an orthorhombic As$_4$Na$_4$SbV(0 1 0) slab (space group I222) (slab thickness = 14.0 Å) was studied in DFT-PBE, where its ionization potential equals 3.72 eV. Within rev-vdW-DF2, a 2D sheet of trigonal beryllium chloride (space group P$\bar{3}$m1) (2-layer-thick film) is found to have an ionization potential of 7.78 eV. A 2D sheet of rhombohedral InSbSeTe$_2$ (space group R3m) (1-layer-thick film) was studied in optB86b-vdW (remark: doubtful), where its ionization potential equals 5.46 eV. Within WC, a cubic strontium fluoride(1 1 0) slab (space group Fm$\bar{3}$m) (slab thickness = 10.4 Å) is found to have an ionization potential of 6.04 eV. In experiments on SrF2 (Fm-3m), the ionisation energy is 10.96 eV (printed as work function, Fermi energy plus half the gap). Within DFT-PBE, the (11-20) surface of Cd2Zn3S3Te2 (space group R3m) (4.2 Å film) is found to have an ionization potential of 5.74 eV. a monoclinic aluminum tantalate(1 0 0) slab (space group C2/m) (slab thickness = 11.6 Å) was studied in HSE06@PBE, where its ionization potential equals 8.92 eV. Within MS2, a 2D sheet of rhombohedral ordered AlSe$_{0.5}$S$_{0.5}$ (space group R3m) (1-layer-thick film) is found to have an ionization potential of 6.36 eV. a tetragonal CdCu$_2$S$_4$Ti(1 0 0) slab (space group I$\bar{4}$2m) (slab thickness = 13.6 Å) was studied in DFT-PBEsol, where its ionization potential equals 6.24 eV. Within hybrid DFT (HSE06), a monoclinic ordered Sn$_{0.5}$Ge$_{0.5}$O$_2$(0 0 1) slab (space group P2$_1$/c) (slab thickness = 10.2 Å) is found to have an ionization potential of 8.57 eV. Within r²SCAN+D3(BJ), a rutile tin dioxide(1 0 0) slab (slab thickness = 9.7 Å) is found to have an ionization potential of 8.42 eV. In the lab, SnO2 (P42/mnm) shows an ionisation energy of 7.9 eV. Within DFT (LDA), a 2D sheet of tetragonal silicon disulfide (space group P4$_2$/nmc) (3-layer-thick film) is found to have an ionization potential of 5.73 eV. a rhombohedral ordered In$_{0.5}$Al$_{0.5}$Sb(11$\bar{2}$0) slab (space group R3m) (slab thickness = 6.8 Å) was studied in HSE06@PBE, where its ionization potential equals 5.04 eV. an orthorhombic O$_3$PdSr$_2$(0 0 1) slab (space group Immm) (slab thickness = 19.1 Å) was studied in DFT-PBE, where its ionization potential equals 2.74 eV. A 2D sheet of monoclinic aluminum chloride (space group C2/m) (2-layer-thick film) was studied in PBE+rVV10L, where its ionization potential equals 7.81 eV. a cubic double perovskite BYNO(1 1 0) slab (slab thickness = 12.0 Å) was studied in r²SCAN+rVV10, where its ionization potential equals 5.44 eV. a rock-salt silver chloride(0 0 1) slab (slab thickness = 21.8 Å) was studied in r²SCAN+rVV10, where its ionization potential equals 5.66 eV. In experiments on AgCl (Fm-3m), the ionisation energy is 6 eV (photoemission threshold).